DFT results

intermetallic LaRh (No. 63) | AM05 | E_form: -0.63 eV per atom; vs expt.: formation enthalpy -113 kJ/mol (298 K, high temperature calorimetry)